crystal, case, functional, remark, result
"indium zinc oxide (amorphous, 5 In per 1 Zn)", "O atom (bonded to 3 In; 3.38 Å from the defect) at an O vacancy (charge 0; the missing O was bonded to 3 In; nearest metals In at 1.9 Å, In at 2.5 Å, In at 2.5 Å, In at 3.1 Å and In at 3.3 Å)", DFT-r2SCAN, such values missed their lab check; a learned potential made the glass; it may ionize in a larger cell, nuclear quadrupole coupling constant C_Q of ¹⁷O 7.89 MHz; electric-field-gradient (EFG) asymmetry η 0.14
InAs (F-43m) at a substitutional C doping level of 6.6×10²⁰ cm⁻³ (As-site dopant fraction x = 3.7%), "non-SOC calculation, ordered array of charge-neutral dopants, undoped r2SCAN+rVV10 cell parameters", TASK on r2SCAN geometries, the same calculation in HSE06 missed its lab check, energy upshift ΔE of the fundamental absorption edge 0.242 eV; hole optical effective mass 0.479 m_0; Drude plasma frequency 1.38 eV
elemental silicon-I, "complex formed by zinc at a substitutional site and a carbon interstitial (Zn_Si–C_i), charge -1, spin 1/2, about C2v symmetry, nucleus: Si with 1 Zn at 2.29 Å and 3 Si at 2.32 to 2.33 Å, 3.5 Å from the atom with the most spin, mean of 2 alike", PBEsol on HSE06 geometries, "a lower, rearranged state exists; the isotropic part lacks core polarization", ²⁹Si isotropic hf coupling (Axx + Ayy + Azz)/3 -58.9 MHz; axial component b of the ²⁹Si hyperfine tensor (A∥ = a + 2b) -4.61 MHz
amorphous InGaZnO4 generated with a cooling rate of 270 K/ps, "O atom (bonded to 1 Ga and 2 Zn; to 2 Ga and 2 Zn without the defect; 3.38 Å from the defect) at an O vacancy (charge +2; the missing O was bonded to 1 In and 2 Zn; nearest metals Zn at 2.6 Å, Zn at 2.7 Å, In at 3.1 Å, Zn at 3.5 Å and Ga at 3.6 Å)", LAK on r2SCAN geometries, such values missed their lab check; a learned potential made the glass; includes a lasting rearrangement of the glass, nuclear quadrupole coupling constant C_Q of ¹⁷O 3.82 MHz
gaseous norbornadiene, "name: bicyclo[2.2.1]hepta-2,5-diene", ωB97M-V without VV10//ωB97X-D3(BJ), -, dipole moment μ 0.06 D; mean static electronic polarizability volume α′ 11.1 Å3
one Li atom on free-standing pristine monolayer 1H-MoTe2, "where it lands, in a periodic sheet of 63 atoms", r2SCAN+rVV10, the spin state depends on the k-mesh, "HOMO level, with the atom-side vacuum level as zero -3.64 eV; ε_LUMO relative to E_vac on the atom's side -3.49 eV"
gas-phase reaction SeHI → SeH + I, -, ωB97M(2)//PBE0-D3(BJ), spin-orbit coupling is treated only roughly, BDE at 298 K 168.3 kJ/mol
a-InGaZnO (In:Ga:Zn = 1:1:2), "Zn atom (bonded to 4 O; 3.40 Å from the defect) at an O vacancy holding one H (charge +1; as H on metal; the missing O was bonded to 2 Ga and 1 Zn; nearest metals Ga at 1.8 Å, Ga at 2.1 Å, Ga at 3.2 Å, Zn at 3.4 Å and Zn at 3.4 Å)", DFT-r2SCAN, such values missed their lab check; a learned potential made the glass; includes a lasting rearrangement of the glass, zinc-67 quadrupolar coupling C_Q -18.8 MHz; electric-field-gradient (EFG) asymmetry η 0.55